compound; system; method; remark; minimum Hirshfeld spin population on any C atom; maximum Hirshfeld spin population on a single C atom
gaseous C2F6⁻; doublet, much stretched, anion of: hexafluoroethane; ωB97X-D3(BJ); the ion is at best metastable; 0.07; 0.51
gaseous C4F10⁺; doublet, cation of: decafluorobutane; ωB97X-D3(BJ); -; 0.04; 0.23
gaseous C7F8⁺; doublet, cation of: octafluorotoluene; ωB97X-D3(BJ); -; -0.04; 0.22
gaseous 1,3-C4F6⁺; doublet, cation of: hexafluoro-1,3-butadiene; ωB97X-D3(BJ); -; 0.10; 0.24